Calculated properties

Task: estimate the r2SCAN + Boltzmann transport with a constant mean free path result for ZrBr (R-3m) (at the r2SCAN equilibrium geometry) (remark: not checked against measurements; without dispersion, so weakly bound layers or chains may lie too far apart; its Fermi surface is small, so slight doping could change this greatly; it has a gap, or nearly one, in some functional, so may be no metal).
Answer: transverse orbital magnetoresistance Δρ/ρ (averaged over three axes, with field times mean free path at 100 T nm) 1.4 %, transverse orbital magnetoresistance Δρ/ρ (averaged over three axes, with field times mean free path at 1000 T nm) 80 %, longitudinal orbital magnetoresistance Δρ/ρ (averaged over three axes, with field times mean free path at 100 T nm) 0.55 % and longitudinal orbital magnetoresistance Δρ/ρ (averaged over three axes, with field times mean free path at 1000 T nm) 4.9 %

Q: What does r2SCAN+rVV10 give for the etch step *Al + *OH + HF(g) + NH3(g) → *Al-F + H2O(g) + NH3(g) (HF turning OH into H2O, with NH3 as the proton's relay) on slab of AlN(0001) with H2O on one quarter of the topmost Al atoms and OH on all the others (simulation cell of 1.00 nm²) (remark: other bonds change too; the polar slab has an unscreened field; the saddle covers only a later part of the step; the surface is metastable, as it has a lower form)?
A: The zero-point correction to the activation barrier (from the start of the path) is -0.06 eV and the zero-point correction to the transition-state energy (relative to the separated reactants) is 0.19 eV.

Task: estimate the RPBE ΔSCF on r2SCAN+rVV10 geometries result for an N atom (bonded to 2 C and Si, and to Ru of the surface; one of 2 alike) of intact adsorbed SiH2(NMe2)2 on bare RuAl(110) (coverage 1.00 per nm²) (remark: not checked against measurements; at best metastable, as a reacted form is lower).
Answer: core-level N 1s binding-energy shift (relative to N bonded to 2 C and Si in gaseous SiH2(NMe2)2, after adding the adsorbate-free surface's work function) -1.06 eV

Task: estimate the HSE06 on r2SCAN geometries result for a Zn atom (bonded to 4 O at 1.90 to 2.04 Å) in a-In-Zn-O (cation ratio In:Zn = 1:3) (non-defective cell, melt-quench realization 1) (remark: such values missed their lab check; a learned potential made the glass).
Answer: quadrupole coupling C_Q of ⁶⁷Zn -26.0 MHz

Task: estimate the RPBE result for the (32-54) twin boundary of hexagonal close-packed Ru (remark: not checked against measurements).
Answer: work of separation 3.99 J/m²

Task: estimate the r2SCAN+rVV10 result for a free-standing (001) film of 6 cation layers cut from antipolar orthorhombic (Pbca) Hf0.5Zr0.5O2 (indexed on a 10.0 × 5.2 × 5.1 Å cell, Hf and Zr in alternate planes, with 2 H2O taken up on each face per 53 Å² cell) (remark: not checked against measurements).
Answer: change from the bulk in the spacing between cation layers 1 and 2 (counted from the surface, mean of both faces) -2.5 %, change from the bulk in the spacing between cation layers 2 and 3 (counted from the surface, mean of both faces) -0.1 % and change from the bulk in the spacing between cation layers 3 and 4 (counted from the surface, mean of both faces) -0.3 %

Q: What does PBE0-D3(BJ)/SMD//B3LYP-D4 with no outer waters give for the aqueous conversion of [TiO(C2H5NO2)(H2O)4]²⁺ (distorted octahedral, singlet, ligand bound by 1 carboxyl O, protonated at amine N) to [Ti(C2H6NO2)(OH)3(H2O)2]²⁺ (octahedral, singlet, ligand bound by 1 carboxyl O, protonated at amine N and carboxyl O) (balanced by liquid water; ligand, in any protonation state: glycinate) (remark: not checked against measurements)?
A: The standard Gibbs energy change at 25 °C is -4.6 kJ/mol.

Q: What does ωB97M-V//ωB97X-D3(BJ) give for the gas-phase dissociation MoO(acac)⁺ → Mo(acac)⁺ + O (acac: acetylacetonato) (remark: not checked against measurements)?
A: The dissociation energy at 0 K is 5.98 eV.

Q: What does harmonic transition-state theory on rev-vdW-DF2 give for the reaction Ni(CH2CHCH2)(Cp)* → Ni(Cp)* + CH2CHCH2* on Ni(111) (remark: this method missed its lab check on barriers; the path may rise further; only an estimate, as no saddle converged)?
A: The log10 of the forward rate constant in s⁻¹ (200 °C) is 5.6, the log10 of the forward rate constant in s⁻¹ (300 °C) is 6.7, the log10 of the forward rate constant in s⁻¹ (400 °C) is 7.5, the log10 of the backward rate constant in s⁻¹ (300 °C, per site at unit coverages) is -6.5 and the log10 of the reaction probability per collision from the gas (300 °C) is -0.8.

Q: What does HSE06 give for interstitial Au in monoclinic HfO2 (P21/c) (net spin 1 μB at charge 0 and 0 μB at charge -1) (remark: one charge is never the lowest (negative U); one vibration describes it poorly; the host also self-traps holes; such values missed their lab check)?
A: The emission width at 0 K (hole capture at charge -1) is 0.41 eV.

Task: estimate the transition-state theory on rev-vdW-DF2//r2SCAN+rVV10 (no better than guessing on published processes) result for the initial uptake of bis(cyclopentadienyl)cobalt after the inhibitor (dimethylamino)trimethylsilane (100 Pa; a layer with a one-molecule gap in each cell wherever it stays) on bare Cu(111) versus amorphous SiO2 with 4.1 OH per nm² (precursor at 10 Pa) (remark: this method missed its lab check on sticking probabilities; first steps on ideal surfaces, not a film's selectivity; one patch of a glass that a learned potential made; the slab has a lower form; this approach missed its lab check on selectivity; uptake on Cu(111) may be too high; uptake on SiO2 may be too high).
Answer: log10 of the uptake rate on Cu(111) over that on SiO2 (150 °C) 12.2 and log10 of the uptake rate on Cu(111) over that on SiO2 (250 °C) 9.9

Task: estimate the r2SCAN with half a core hole result for the O atom (of those within 4 Å) whose 1s level changes most at an O vacancy (charge 0) in amorphous InGaZnO4 of low density (5.24 g/cm³) (remark: such values missed their lab check; a learned potential made the glass; some sites include a lasting rearrangement of the glass).
Answer: onset of the O K-edge absorption (where the cross-section reaches 0.25 Mb, with 1 eV broadening, calibrated to ZnO's measured peak, mean over 17 sites) 531.68 eV, onset of the O K-edge absorption (where the cross-section reaches 0.25 Mb, with 1 eV broadening, calibrated to ZnO's measured peak, lowest of 17 sites) 530.64 eV, onset of the O K-edge absorption (where the cross-section reaches 0.25 Mb, with 1 eV broadening, calibrated to ZnO's measured peak, highest of 17 sites) 532.53 eV, scatter (1σ) of the onset of the O K-edge absorption (over 17 sites) 0.60 eV, onset of the O K-edge absorption (where the cross-section reaches 0.25 Mb, with 1 eV broadening, calibrated to ZnO's measured peak, mean over the 4 sites where it's bonded to 1 In and 2 Ga) 531.75 eV and onset of the O K-edge absorption (where the cross-section reaches 0.25 Mb, with 1 eV broadening, calibrated to ZnO's measured peak, mean over the 3 sites where it's bonded to 1 In, 1 Ga and 1 Zn) 531.59 eV

Task: estimate the LAK on r2SCAN geometries result for an O atom (bonded to 1 In and 2 Zn; 3.24 Å from the defect) at an O vacancy holding two H (charge 0; as two H on metals; the missing O was bonded to 3 In; nearest metals In at 2.0 Å, In at 2.3 Å, In at 2.8 Å, Zn at 3.5 Å and Zn at 3.6 Å) in a-In-Zn-O (cation ratio In:Zn = 1:5) (remark: such values missed their lab check; a learned potential made the glass).
Answer: quadrupole coupling C_Q of ¹⁷O 3.48 MHz

Q: What does PBE0-D3(BJ)//ωB97X-D3(BJ) give for the gas-phase ion-pair formation e⁻ + SiMe3Et → SiMe3⁺ + C2H5⁻ + e⁻ (remark: not checked against measurements)?
A: The thermochemical threshold energy at 0 K is 10.20 eV.

Task: estimate the PBEsol result for a (111) superlattice composed of the perovskites SrTiO3 and LaScO3 (3 and 1 cation planes in turn, stress-free, space group P1, pseudocubic axes a ≤ b ≤ c, single domain at 0 K and fixed strain) (remark: the same calculation in r2SCAN+rVV10 missed its lab check; the cell is polar, so this may be a frozen ferroelectric's response; omits the quantum motion that keeps real SrTiO3 non-polar).
Answer: mean static permittivity 88.3, static permittivity normal to the layers 89.7, static permittivity along a 88.7, static permittivity along b 93.2 and static permittivity along c 83.0

Task: estimate the r2SCAN+rVV10//rev-vdW-DF2 result for the dissociation of adsorbed CHCHO into adsorbed C2H2 and O on Pt(111) (remark: the same calculation in rev-vdW-DF2 missed its lab check).
Answer: activation barrier from the adsorbed reactant 1.70 eV

Task: estimate the HSE06 on r2SCAN+rVV10 geometries result for the perovskite phase of SrTiO3 (biaxially strained (111) film, ε = -1%, space group C2/c) (remark: not checked against measurements; its symmetry isn't settled).
Answer: calculated band gap 3.47 eV

Task: estimate the HSE06 on r2SCAN geometries result for a Ga atom (bonded to 4 O and 1 H; to 4 O without the defect; 1.87 Å from the defect) at an O vacancy holding two H (charge 0; as two H on metals; the missing O was bonded to 3 In and 1 Zn; nearest metals Zn at 2.1 Å, In at 2.2 Å, In at 2.3 Å, In at 2.5 Å and Zn at 3.1 Å) in amorphous indium gallium zinc oxide with an atomic ratio of In:Ga:Zn = 4:2:3 (remark: such values missed their lab check; a learned potential made the glass).
Answer: quadrupole coupling C_Q of ⁷¹Ga -7.5 MHz

Q: What does B2GP-PLYP-D3(BJ)//ωB97X-D3(BJ) give for gaseous ZnMe (name: methylzinc) (remark: not checked against measurements)?
A: The vertical ionization energy is 7.30 eV, the adiabatic ionization energy is 7.23 eV, the vertical electron affinity is 0.69 eV, the adiabatic electron affinity is 0.76 eV and the anion vertical detachment energy is 0.80 eV.

Q: What does r2SCAN+rVV10//rev-vdW-DF2 give for the Langmuir–Hinshelwood step NH* + O* → OH* + N* on Al/Sc-terminated Al3Sc(111) (remark: the same calculation in rev-vdW-DF2 missed its lab check)?
A: The activation barrier from the separately adsorbed reactants is 1.72 eV.

Q: What does ωB97X-D3(BJ) give for gaseous SiH2(OH2) (name: aquadihydridosilicon)?
A: The zero-point energy is 1.088 eV, the lowest harmonic wavenumber is 169 cm-1 and the highest harmonic wavenumber is 3911 cm-1.

Task: estimate the r2SCAN with semicore states result for an O atom (bonded to 3 In and 1 Ga at 1.91 to 2.25 Å) in a-In-Ga-O (cation ratio In:Ga = 1:1) (non-defective cell, melt-quench realization 1) (remark: such values missed their lab check; a learned potential made the glass).
Answer: quadrupole coupling C_Q of ¹⁷O 3.00 MHz

Task: estimate the HSE06 + a hydrogenic model with r2SCAN's band mass result for the point defect Li_Zn in cubic ZnTe (remark: spin-orbit coupling matters here, and is left out; not checked against measurements).
Answer: transition level above valence band (0/-1) 0.07 eV and transition level below conduction band (0/-1) 2.25 eV
In experiments on ZnTe (F-43m), the defect level above the valence band is 60.5 meV, or 0.0605 eV (for Li, acceptor).

Task: estimate the r2SCAN+rVV10 on r2SCAN geometries result for an extra Cu atom in hydrogenated amorphous silicon carbide (SiC:H) with 42% H (charge -1, Fermi level at mid-gap, mean over cells' lowest sites) (remark: not checked against measurements; the glass is a bond-switching model).
Answer: solution energy (against bulk Cu) 1.67 eV and solution energy (against a free Cu atom) -2.46 eV